Computed values

Rb2NaUCl6 (space group P21/c) by r2SCAN+U -> net magnetic moment μ 0.3 μB per atom
Ni3Pt (space group Cmmm) by r2SCAN -> net magnetic moment μ 0.7 μB per atom [measured: Ni0.75Pt0.25 (alloy): saturation moment per atom 0.44 μB]